DFT results

formula; symmetry; theory; volume [Å³ per atom]
La2Au3Al; Pmm2; DFT-r2SCAN; 24.2
K2CrAs2 (potassium chromium arsenide); Ibam, no. 72; r²SCAN+rVV10; 29.5